Simulation summary

harmonic transition-state theory on r2SCAN+rVV10//rev-vdW-DF2 run on splitting of surface-bound Rh(C₂H₄)₂(acac) into Rh(C₂H₄)₂* and acac* at Rh(100), acac: acetylacetonate (remark: the same calculation in rev-vdW-DF2 missed its lab check on barriers; DFT didn't follow the whole path) finished: log10(k_1/s⁻¹), forward step, T = 200 °C = 4.6, log10(k_1/s⁻¹), forward step, T = 300 °C = 6.3, log10(k_1/s⁻¹), forward step, T = 400 °C = 7.4, log10 of the site-normalized backward rate constant in s⁻¹ at unit coverages, 300 °C = -2.1, log10 γ at 300 °C, γ = reaction probability per gas-surface collision = 0.0
LC-ωPBE-D3(BJ)/SMD//B3LYP-D4 run on Si–Br bond scission by HF₂⁻(aq) in the Si(SiH₃)₃–Br cluster representing a halogen-etched Si surface, cluster-continuum, 1 added explicit waters, etchant at 1 M, addition–elimination via an adduct (remark: this method missed its lab check; with so few waters the separated reactants lie too high, so the etchant seems too reactive) finished: Gibbs free energy of the reactant complex relative to the separated reactants at 25 °C = 35.3 kJ mol⁻¹, Gibbs free energy of the intermediate (adduct) relative to the separated reactants at 25 °C = 0.6 kJ mol⁻¹, ΔG of the product complex vs. separated reactants (25 °C) = -20.7 kJ mol⁻¹